First-principles data

crystal & system & method & remark & result \\
\hline
gas-phase reaction CdMe2 + H2O → CdMe(OH) + CH4 & - & ωB97M(2)//PBE0-D3(BJ) & not checked against measurements; the barrier from the reactants' complex may be much higher & one-step barrier height in enthalpy at 298 K with respect to the free reactants 88.6 kJ mol⁻¹ \\
gas-phase reaction cyclo[C(CH3)(SiCl3)CHCHCHCH] → cyclo[C(CH2)CHCHCHCH] + SiHCl3 & - & r²SCAN+rVV10//PBE0-D3(BJ) & the same calculation in ωB97M-V missed its lab check on main-group barriers & ΔH‡ at 298 K for one step 312.5 kJ mol⁻¹ \\
gas-phase reaction CH3CH(OH)CH2NCH2 → CH3CHCHNCH2 + H2O & - & rev-vdW-DF2//PBE0-D3(BJ) & the same calculation in ωB97M-V missed its lab check on main-group barriers & ΔH‡ at 298 K for one step 216.5 kJ mol⁻¹ \\
gas-phase reaction Zr(OMe)4 + HF → ZrF(OMe)3 + MeOH & - & r²SCAN-D4//PBE0-D3(BJ) & not checked against measurements; the saddle lies below the separated products; the reactants first form a complex; the barrier from the reactants' complex may be much higher & one-step barrier height in enthalpy at 298 K with respect to the free reactants -53.6 kJ mol⁻¹ \\
gas-phase reaction AsH2(NHMe) → AsH3 + HN=CH2 & - & CCSD(T)//PBE0-D3(BJ) & not checked against measurements & enthalpy of activation, ΔH‡, at T = 298 K for one step 261.7 kJ mol⁻¹ \\
the gas-phase reaction Al(N(CH3)2)2(dmap) → Al(CH3N(CH2)CH2CH(CH3)O)(N(CH3)2) + HN(CH3)2 & dmap: 1-dimethylamino-2-propoxide & r²SCAN-D4//PBE0-D3(BJ) & the same calculation in ωB97M-V missed its lab check on main-group barriers; the saddle lies below the separated products & ΔH‡ at 298 K for one step 158.5 kJ mol⁻¹ \\
the gas-phase reaction SnH3(SiH3) → SnH2 + SiH4 & - & ωB97M(2)//PBE0-D3(BJ) & not checked against measurements & enthalpy of activation, ΔH‡, at T = 298 K for one step 146.0 kJ mol⁻¹ \\
WCl$_{6}$ + Si$_{2}$H$_{6}$ → WHCl$_{5}$ + SiH$_{3}$SiH$_{2}$Cl (gas-phase ligand exchange) & - & PW6B95-D3(BJ)//ωB97X-D3(BJ) & not checked against measurements; part of the path wasn't followed, so the barrier may be higher & enthalpy of the singlet transition state relative to the separated reactants at 298 K 77.3 kJ mol⁻¹ \\
gas-phase reaction Sb(NMe2)3 → SbH(NMe2)2 + MeN=CH2 & - & ωB97M-V//PBE0-D3(BJ) & not checked against measurements & enthalpy of activation, ΔH‡, at T = 298 K for one step 254.2 kJ mol⁻¹; Gibbs free energy of activation at 298 K and 1 bar (one step) 254 kJ mol⁻¹; Gibbs free energy of activation at 500 K and 1 bar (one step) 253 kJ mol⁻¹; Gibbs free energy of activation at 700 K and 1 bar (one step) 253 kJ mol⁻¹ \\
gas-phase reaction Zn(NMe2)2 + NH3 → Zn(NH2)(NMe2) + HNMe2 & - & CCSD(T)//PBE0-D3(BJ) & not checked against measurements; the barrier from the reactants' complex may be much higher & one-step barrier height in enthalpy at 298 K with respect to the free reactants -2.1 kJ mol⁻¹ \\
gas-phase reaction SnF4 + H2O → SnF3(OH) + HF & - & ωB97M(2)//PBE0-D3(BJ) & not checked against measurements; the saddle lies below the separated products; the reactants first form a complex; the barrier from the reactants' complex may be much higher & one-step barrier height in enthalpy at 298 K with respect to the free reactants -1.4 kJ mol⁻¹ \\
gas-phase reaction Hf(CH3O)3Cp + Si(OH)(CH3)(OSiH3)2 → Hf(OSi(CH3)(OSiH3)2)(CH3O)3 + CpH & second reactant: a molecular model of a silanol beside a methyl; surface modeled: a low-k organosilicate & PBE0-D3(BJ)//ωB97X-D3(BJ) & not checked against measurements; another of the model's groups binds in the highest saddle, which may lie too low & enthalpy of the singlet transition state relative to the separated reactants at 298 K 14.8 kJ mol⁻¹ \\
gas-phase reaction SiMe3(NC4H8) + HF → SiMe2F(NC4H8) + CH4 & NC4H8: pyrrolidino & PBE0-D3(BJ) & not checked against measurements; the barrier from the reactants' complex may be much higher & one-step barrier height in enthalpy at 298 K with respect to the free reactants 118.5 kJ mol⁻¹; entropy of the transition state relative to the separated reactants at 298 K and 1 bar, single step -161 J/(mol K) \\
gas-phase reaction MoOCl$_{4}$ + HI → MoOCl$_{3}$I + HCl & - & PW6B95-D3(BJ)//ωB97X-D3(BJ) & the same calculation in ωB97M-V missed its lab check on activation energies & enthalpy of the singlet transition state relative to the separated reactants at 298 K 42.3 kJ mol⁻¹ \\
CuCl + SiH(CH$_{3}$)$_{3}$ → CuH + SiCl(CH$_{3}$)$_{3}$ (gas-phase ligand exchange) & - & r²SCAN-D4//ωB97X-D3(BJ) & not checked against measurements; the saddle lies below the separated products & enthalpy of the singlet transition state relative to the separated reactants at 298 K -58.7 kJ mol⁻¹ \\
SiCl(CH$_{3}$)$_{3}$ + SiCl$_{2}$ → CH$_{3}$SiCl(CH$_{3}$)SiCl$_{2}$CH$_{3}$ (insertion, gas phase) & - & r²SCAN-D4//ωB97X-D3(BJ) & the same calculation in ωB97M-V missed its lab check on activation energies & enthalpy of the singlet transition state relative to the separated reactants at 298 K 85.0 kJ mol⁻¹ \\
gas-phase reaction SeH(OH) → Se + H2O & - & ωB97M-V//PBE0-D3(BJ) in PySCF & not checked against measurements; the products need a change of spin & enthalpy of activation, ΔH‡, at T = 298 K for one step 181.1 kJ mol⁻¹ \\
the gas-phase reaction SiCl3(CH2CH2CH3) + HOSiH2OSiH2OH → SiCl2(CH2CH2CH3)(OSiH2OSiH2OH) + HCl & path: proton relay through the neighboring OH; second reactant: a molecular model of a pair of neighbouring silanols; surface modeled: silica & PW6B95-D3(BJ)//ωB97X-D3(BJ) & not checked against measurements; the direct proton transfer may be lower; part of the path wasn't followed, so the barrier may be higher & enthalpy of the singlet transition state relative to the separated reactants at 298 K 58.1 kJ mol⁻¹ \\
gas-phase reaction Te(OEt)2 → TeH(OEt) + MeCHO & - & ωB97M(2)//PBE0-D3(BJ) & not checked against measurements & enthalpy of activation, ΔH‡, at T = 298 K for one step 188.6 kJ mol⁻¹ \\
the gas-phase protolysis NbCl5 + (CH3)3CNH2 → Nb((CH3)3CNH)Cl4 + HCl & - & r²SCAN-D4//ωB97X-D3(BJ) & the same calculation in ωB97M-V missed its lab check on activation energies & enthalpy of the singlet transition state relative to the separated reactants at 298 K 25.9 kJ mol⁻¹ \\
gas-phase reaction CoCp(chd) + NH3 → Co(NH2)(chd) + CpH & chd: 1,3-cyclohexadiene & CCSD(T)//PBE0-D3(BJ) & not checked against measurements; the saddle lies below the separated products; a large T1 diagnostic; the products need a change of spin; the barrier from the reactants' complex may be much higher & one-step barrier height in enthalpy at 298 K with respect to the free reactants 212.7 kJ mol⁻¹ \\
gas-phase reaction Hf(MeCp)2Me(OMe) + NH3 → Hf(MeCp)2(NH2)(OMe) + CH4 & - & ωB97M(2)//PBE0-D3(BJ) & not checked against measurements; the barrier from the reactants' complex may be much higher & one-step barrier height in enthalpy at 298 K with respect to the free reactants 100.9 kJ mol⁻¹ \\
gas-phase reaction Al(CH3CH(CH2)CH3)2Cp → Al(CH3CH(CH2)CH3)(CH3)Cp + CH3CHCH2 & - & rev-vdW-DF2//PBE0-D3(BJ) & the same calculation in ωB97M-V missed its lab check on main-group barriers; a bond opens before this saddle, over an unknown barrier & ΔH‡ at 298 K for one step 152.4 kJ mol⁻¹ \\
the gas-phase ligand exchange Sn(CH3)4 + AlH3 → SnH(CH3)3 + AlH2(CH3) & - & PBE0-D3(BJ)//ωB97X-D3(BJ) & not checked against measurements & enthalpy of the singlet transition state relative to the separated reactants at 298 K 8.9 kJ mol⁻¹ \\
gas-phase reaction SnH3(NEtMe) → SnH2 + HNEtMe & - & r²SCAN-D4//PBE0-D3(BJ) & not checked against measurements & enthalpy of activation, ΔH‡, at T = 298 K for one step 160.7 kJ mol⁻¹ \\
gas-phase reaction Al(N(CH3)2)2F → AlH(N(CH3)2)F + CH3NCH2 & - & rev-vdW-DF2//PBE0-D3(BJ) & the same calculation in ωB97M-V missed its lab check on main-group barriers & ΔH‡ at 298 K for one step 152.3 kJ mol⁻¹ \\
the gas-phase reaction HfCpCl3 + cyclo[OSiH2OSiH2] → Hf(OSiH2OSiH2(cyclo[CHCHCHCHCH]))Cl3 & second reactant: a molecular model of a siloxane ring of two Si; surface modeled: silica & PBE0-D3(BJ)//ωB97X-D3(BJ) & not checked against measurements & enthalpy of the singlet transition state relative to the separated reactants at 298 K 59.2 kJ mol⁻¹ \\
silyl-transfer reaction Al(CH$_{3}$)$_{3}$ + SiHCl$_{3}$ → Al(SiCl$_{3}$)(CH$_{3}$)$_{2}$ + CH$_{4}$ in the gas phase & - & CCSD(T)//ωB97X-D3(BJ) & not checked against measurements & enthalpy of the singlet transition state relative to the separated reactants at 298 K 125.3 kJ mol⁻¹ \\
the gas-phase reaction GeCl3(NHMe) → GeHCl3 + HN=CH2 & - & ωB97M-V//PBE0-D3(BJ) & not checked against measurements & enthalpy of activation, ΔH‡, at T = 298 K for one step 318.4 kJ mol⁻¹; Gibbs free energy of activation at 298 K and 1 bar (one step) 322 kJ mol⁻¹; Gibbs free energy of activation at 500 K and 1 bar (one step) 324 kJ mol⁻¹; Gibbs free energy of activation at 700 K and 1 bar (one step) 327 kJ mol⁻¹ \\
the gas-phase silylation TiCl4 + SiH4 → Ti(SiH3)Cl3 + HCl & - & r²SCAN-D4//ωB97X-D3(BJ) & not checked against measurements & enthalpy of the singlet transition state relative to the separated reactants at 298 K 179.6 kJ mol⁻¹ \\
gas-phase reaction WO(NMe2)4 → W(O)H(NMe2)3 + MeN=CH2 & - & ωB97M-V//PBE0-D3(BJ) & not checked against measurements & enthalpy of activation, ΔH‡, at T = 298 K for one step 153.5 kJ mol⁻¹; Gibbs free energy of activation at 298 K and 1 bar (one step) 160 kJ mol⁻¹; Gibbs free energy of activation at 500 K and 1 bar (one step) 164 kJ mol⁻¹; Gibbs free energy of activation at 700 K and 1 bar (one step) 167 kJ mol⁻¹ \\
gas-phase reaction Al(EtCp) → Al(CH3) + cyclo[C(CH2)CHCHCHCH] & - & ωB97M-V//PBE0-D3(BJ) & this method missed its lab check on main-group barriers & ΔH‡ at 298 K for one step 276.8 kJ mol⁻¹ \\